monoclinic CdMg2S4Zn (space group Pm) | MACE-MPA-0 (machine-learned potential) | cell volume per atom: 23.1 Å³/atom
rock-salt rubidium bromide (space group Fm-3m) | DFT-PBEsol | calculated bandgap energy: 4.14 eV [observed: band gap = 7.4 eV (rocksalt)]
CuAgCl2 (space group P-4m2), at 3 GPa | PBE+D4 (remark: without LO-TO splitting) | highest phonon wavenumber at q = 0 (without LO–TO splitting): 266 1/cm
orthorhombic O6PbSn2Sr (space group Pmn21) | DFT (r2SCAN) | cell volume per atom: 13.4 Å³/atom
monoclinic ordered Hf0.25Ti0.75O2 (space group Pm), (001) plane strained biaxially by +2%, remaining dimensions unchanged | HSEsol | calculated direct gap E_g,dir: 4.413 eV
monoclinic As3GaIn3P (space group Pm), +2.4% (100) biaxial strain | DFT-PBEsol | unit-cell parameter a: 5.775 Å | b-axis length: 4.290 Å | c-axis lattice parameter: 17.18 Å | crystal density: 5.227 g cm⁻³ | mean nearest-neighbor separation: 2.535 Å | min. In–1NN distance: 2.553 Å
SnGeS2, sheet | DFT-PBE | calculated bandgap energy: 0.98 eV
BaSnZr2O6 (space group P4/mmm), at 4 GPa | MACE-MPA-0 (machine-learned potential) | cell volume per atom: 14.7 Å³/atom